Simulation summary

crystal, symmetry, case, functional, remark, result
NbVC, #12, -, GGA-PBEsol, -, electronic DOS in a window of about ±0.4 eV centered on the Fermi energy 0.613 states/eV per atom
Hf3Zr2Se10, -, "substitutional vanadium impurity at the Zr site in a sheet, on 1 of 4 sublattice sites", GGA-PBEsol, "doubtful: the moment doesn't fit the electron count, so bands are partly filled on this k-mesh", total magnetization of the cell 1.669 μB; largest single-site spin moment (m_max) 1.400 μB
CrAl3, -, "thin (0001)-oriented layer, thickness ~9 Å, In replacing the outermost Al atoms", HSE, -, calculated electronic band gap 0.00 eV
ε-TiO, -, "substitutional Mg impurity at the Ti site (Mg(Ti)) (6-fold site), on 1 of 18 sublattice sites", r²SCAN, -, electronic DOS in a window of about ±0.4 eV centered on the Fermi energy 0.174 states/eV per atom
Ag4Al3, #1, "neutral Ag vacancy (V(Ag)) (site 4 of 4), Al-rich limit, 28-atom supercell", GGA-PBEsol, -, defect formation enthalpy ΔHf 0.70 eV
Y4ZrN5, #87, "neutral Y vacancy (V(Y)), 30 atoms per supercell, pure elements as reference", r2SCAN+SOC, doubtful: it includes the strain energy of another functional's geometry, defect formation enthalpy ΔHf 4.72 eV
Ti3PtC2, P63/mmc, "neutral Pt vacancy, 48-atom cell", r2SCAN+SOC, -, electronic DOS in a window of about ±0.4 eV centered on the Fermi energy 0.522 states/eV per atom
LaYO2, R-3m, "(10-10) surface, 11.0 Å film", HSE12s, -, calculated electronic band gap 0.00 eV
CdHgTe2, P21/c, "neutral Hg-on-Cd antisite, 32-atom cell", r2SCAN+D3(BJ), -, calculated largest eigenvalue gap in the neighborhood of the Fermi level 1.058 eV; calculated E_gap (HOMO-LUMO) 1.058 eV
ZrWO4, I41/amd, "neutral Ne interstitial, 24-atom cell", HSE, -, electronic DOS in a window of about ±0.4 eV centered on the Fermi energy 0.285 states/eV per atom
BaPtS6, #2, -, GGA-PBEsol, -, calculated largest eigenvalue gap in the neighborhood of the Fermi level 1.270 eV; calculated E_gap (HOMO-LUMO) 1.270 eV
Au2Cu4MgZn, #21, -, HSE, -, calculated electronic band gap 0.00 eV
Ge3Si, #25, "substitutional As impurity at the Ge site (As(Ge)) (next to 4 Ge), on 1 of 24 sublattice sites", r²SCAN, -, "lattice parameter along the a axis 3.952 angstrom; lattice parameter b 6.523 angstrom; c lattice constant 6.873 angstrom; doped-site bond distance d_avg, averaged over the 4 nearest neighbours 2.503 angstrom; volume change per atom 0.490 %"
YbPt2B, #180, "(11-20) facet, 8.9 Å thick film", HISS, -, electron work function 3.97 eV
NiSiO3, #15, "(001) facet, 9.7 Å thick film", r2SCAN+rVV10, -, magnetization M 0.40 μB per atom
InAuZrTe3, #63, -, PET-OMat-S (machine-learned potential), -, VRH shear modulus G 10.58 GPa; E_VRH 28.06 GPa; VRH Poisson's ratio 0.326; longitudinal sound velocity vl (polycrystalline) 2.331 km s⁻¹; transverse sound velocity vt of the polycrystalline aggregate 1.183 km s⁻¹; θD from the mean sound velocity 128.8 K
Mo2V2Se7Te, #8, -, r2SCAN+rVV10, -, electronic DOS in a window of about ±0.4 eV centered on the Fermi energy 0.161 states/eV per atom; degree of spin polarisation around EF 2.81 %; largest single-site spin moment (m_max) 1.210 μB
HfRh6Al5, #65, "(010) facet, 6.3 Å thick film", GGA-PBEsol, -, electron work function 4.87 eV
A15 Cr3Si, -, "substitutional As impurity at the Cr site (As(Cr)), on 1 of 24 sublattice sites", BEEF-vdW, doubtful: it includes the strain energy of another functional's geometry, ΔE_sub 2.36 eV
Au6Cu2Ga, #12, "neutral Au-on-Ga antisite defect (Au(Ga)), 36 atoms per supercell, pure elements as reference", GGA-PBEsol, -, defect formation enthalpy ΔHf 0.49 eV
Ag6InAl, #123, -, OFR2, -, electronic DOS in a window of about ±0.4 eV centered on the Fermi energy 0.309 states/eV per atom
CsLiCd3O4, #8, -, r²SCAN, -, CBM effective mass 0.27 m_e
VRu2Zn, #225, "(110) facet, 6.3 Å thick film", r²SCAN, -, surface energy 2.42 J/m²
RbTlS, P3m1, "(11-20) surface, 10.7 Å film", BLYP, -, ionization potential (IP) 3.61 eV
Mn2AgSnSe4, #121, "neutral Mn vacancy (V(Mn)), periodic cell with 32 atoms", GGA-PBEsol, -, average nearest-neighbor outward relaxation at the defect site -0.159 angstrom; largest host-atom relaxation distance 0.209 angstrom
Y5Rh2O12, #12, -, HSE, -, magnetization M 0.16 μB per atom
ScRhNiZn, F-43m, "neutral Rh-on-Sc antisite, 32-atom cell", DFT-LDA, -, electronic DOS in a window of about ±0.4 eV centered on the Fermi energy 0.540 states/eV per atom
Ba2Pt4Ga3Sb, #21, -, r²SCAN, -, electronic DOS in a window of about ±0.4 eV centered on the Fermi energy 0.387 states/eV per atom
LaN2, Fm-3m, -, HSE, -, electronic DOS in a window of about ±0.2 eV centered on the Fermi energy 1.090 states/eV per atom; avg. Fermi velocity vF 3.934 10⁵ m/s
CsLuTe2, R-3m, "(11-20) surface, 6.6 Å film", GGA-PBEsol, -, electron affinity (EA) 2.84 eV
GaAlS3, #62, "(010) facet, 7.1 Å thick film", GGA-PBEsol, -, ionization potential (IP) 6.63 eV
LaYPdCu, #216, "(110) facet, 10.0 Å thick film", optPBE-vdW, doubtful, electronic DOS in a window of about ±0.2 eV centered on the Fermi energy 0.808 states/eV per atom